Computed values

- In4SnTe5 [I4/mmm], (100) surface, 6.6 Å film: GGA-PBEsol electronic density of states near the Fermi level (within about 0.2 eV) 0.520 states/eV per atom
- monoclinic lutetium sesquioxide (100), film 17.9 angstroms in thickness: HISS calculated E_g (direct) 5.462 eV [experiment: bulk Lu2O3 (cubic, Ia-3): band gap 5.8 eV]